Sc<sub>3</sub>Al<sub>2</sub>InN<sub>6</sub> (P1, #1), P1 order; DFT (PBEsol); mean atomic volume: 11 Å³/atom
Ti<sub>2</sub>RuIrO<sub>8</sub> (Cmm2, #35), -1% uniaxial strain along [010]; DFT (PBE); cell length a: 6.575 Å; length of lattice vector b: 6.525 Å; unit-cell edge length c: 6.010 Å; D<sub>calc</sub>: 6.659 g cm⁻³; nearest-neighbor distance averaged over all atoms: 1.949 Å; shortest Ti–neighbor distance in the first coordination shell: 1.927 Å
HfZrTi<sub>4</sub>N<sub>6</sub> (C2/m, #12); PW91; DOS within ~0.4 eV of E<sub>F</sub>: 0.421 states/eV per atom
BaCaSb<sub>4</sub>O<sub>12</sub> (P-31m, #162), -0.8% biaxial strain in the (0001) plane; DFT (PBEsol); strain energy E<sub>s</sub>: 1.799 meV per atom; average in-plane normal stress (+ tensile, − compressive): -2.261 GPa
Cu<sub>3</sub>NbS<sub>2</sub>Te<sub>2</sub> (Cmm2, #35); DFT (PBEsol) (remark: doubtful); DOS within ~0.2 eV of E<sub>F</sub>: 0.122 states/eV per atom
Mg<sub>2</sub>SO (P4/mmm, #123); GW (G₀W₀@PBE); calculated band gap E<sub>g</sub>: 4.7 eV
TiSnSe<sub>4</sub>, freestanding sheet, -0.75% biaxial strain in its plane; DFT (PBE); DOS within ~0.2 eV of E<sub>F</sub>: 0.214 states/eV per atom; strain energy E<sub>s</sub>: 1.153 meV per atom; mean in-plane 2D stress (positive = tensile): -0.565 N/m
TiAl<sub>3</sub> (Imm2, #44); DFT (PBE); DOS within ~0.2 eV of E<sub>F</sub>: 0.453 states/eV per atom; average Fermi velocity: 4.956 10⁵ m/s; ħω_p (directional average): 5.042 eV; mean ρ<sub>0</sub> × λ over crystal directions: 13.51 10⁻¹⁶ Ω m²
W2SSe3 (P3m1); hybrid DFT (HSE06); calculated lowest direct bandgap: 1.820 eV
TiAl<sub>2</sub> (Cmmm, #65), +2% uniaxial strain along [010]; PET-OMAD-S (machine-learned potential) (remark: without LO-TO splitting); top zone-centre optical mode: 343 cm^-1
GaAlSe3 (C2/m); DFT (PBE); mean atomic volume: 23 Å³/atom
Pb2HfTiO6 (P4mm); DFT (PBE); formation energy from the elements: -2.5 eV per atom
HfZrCrN<sub>3</sub> (Imm2, #44), at 6 GPa; DFT (PBEsol) (remark: doubtful); longest Cr–neighbour distance in the first coordination sphere: 1.761 Å; relative change in volume ΔV/V<sub>0</sub>: -2.113 %
MnB<sub>2</sub> (P6/mmm, #191), -1.5% biaxial strain in the (0001) plane; DFT (PBEsol); calculated band gap E<sub>g</sub>: 0.0 eV; vs experiment: unstrained MnB2 (P6/mmm): band gap = 0 eV (a metal, no gap)
Pb<sub>3</sub>In<sub>2</sub>O<sub>6</sub> (I4/mmm, #139); DFT (PBEsol); direction-averaged hole mass m<sub>h</sub> (harmonic mean): 1.182 m₀
CoCl<sub>2</sub> (P-3m1, #164); vdW-DF-cx; net magnetic moment μ: 1.0 μB/atom
HfTiN (Cmmm, #65), -2.4% uniaxial strain along [010]; DFT (PBEsol); mean atomic volume: 13 Å³/atom
HgIn (R-3m), on the lattice of TlIn; DFT (PBE); nearest-neighbor distance averaged over all atoms: 3.454 Å; avg. NN distance at the Hg site (12 neighbors): 3.456 Å
SnCdSe2, sheet; SCAN (remark: doubtful); EA: 4.0 eV
TiGeO4 (Cmmm), -1.6% biaxial strain in the (001) plane; PET-OMat-S+D3(BJ) (machine-learned potential); strain energy E<sub>s</sub>: 6.000 meV per atom; average in-plane normal stress (+ tensile, − compressive): -6.189 GPa
CoZn<sub>2</sub>O<sub>3</sub> (Cm, #8); DFT (PBEsol); cell length a: 5.560 Å; length of lattice vector b: 9.620 Å; unit-cell edge length c: 3.191 Å; D<sub>calc</sub>: 5.647 g cm⁻³; nearest-neighbor distance averaged over all atoms: 1.952 Å; lattice parameter β (conventional cell): 125.0 degrees
Bi<sub>6</sub>Te<sub>5</sub>Se (P3m1, #156), -3% biaxial strain in the (0001) plane; DFT-LDA (remark: doubtful: it includes the strain energy of another functional's geometry); strain energy E<sub>s</sub>: 9.085 meV per atom
GeSiN2O (Cm), -2.4% biaxial strain in the (001) plane; DFT (PBE); calculated lowest direct bandgap: 4.468 eV
CaGa2PbO6 (R-3), at 3 GPa; DFT (r2SCAN); cell length a: 5.284 Å; unit-cell edge length c: 16.45 Å; D<sub>calc</sub>: 6.045 g cm⁻³; nearest-neighbor distance averaged over all atoms: 2.001 Å; avg. NN distance at the Pb site (6 neighbors): 2.169 Å